Simulation summary

formula, case, method, remark, saddle-point energy relative to the isolated reactants [eV], Ea from the adsorbed state [eV], "transition-state destabilization by the inhibitor (positive if raised), inhibited minus uninhibited surface at their respective best sites [eV]"
bare W(110) surface, "reaction HfCpCl3 → C5H4Cl3Hf* + H* (by C-H scission; HfCpCl3 = trichloro(cyclopentadienyl)hafnium) at a full inhibitor layer of acetic acid (bound by AcOH → C2H3O2* + ½ H2; 7.4 per nm²), 1.48 nm² cell", rev-vdW-DF2//r²SCAN+rVV10, "not checked against measurements; from a constrained structure, not a true saddle; the inhibitors move aside, over an unknown barrier", 5.02, 5.53, 7.47
bare Ru(0001) surface, "reaction HfCp(NMe2)3 → C11H22HfN3* + H* (by C-H scission; HfCp(NMe2)3 = (cyclopentadienyl)tris(dimethylamido)hafnium) at a full inhibitor layer of butanethiol (bound by BuSH → C4H9S* + ½ H2; 5.7 per nm²), less one molecule per cell,, 1.57 nm² cell", r²SCAN+rVV10, not checked against measurements; a higher saddle may lie on the way; an unconfirmed saddle, 1.77, 2.51, 4.82